Simulation summary

LaGeSbO₆ [P312] by r²SCAN → lattice thermal conductivity κa at 300 K from r2SCAN BTE calculations 10.05 W/(m K), lattice thermal cond. κ_latt ∥ b (T = 300 K, r2SCAN, Boltzmann eq.) 10.05 W/(m K), lattice thermal conductivity along the c axis at 300 K (BTE, r2SCAN) 7.56 W/(m K), phonon MFP at 50% of cumulative κL at 300 K from the Boltzmann transport equation with r2SCAN 30.2 nm, κL (avg., isotopically pure, 300 K, r2SCAN-BTE) 9.28 W/(m K), r2SCAN BTE 4ph share of heat-carrying phonon scattering at T = 300 K 4.0 %